Q: What does SevenNet-0 (machine-learned potential) give for BeTe [F-43m]?
A: The average volume per atom is 22.8 Å³ per atom.

Task: estimate the PET-OMAD-S (machine-learned potential) result for the zirconium vanadium silicide ZrVSi2 [Pmmm] (remark: without LO-TO splitting).
Answer: highest optical phonon frequency at Γ 408 cm^-1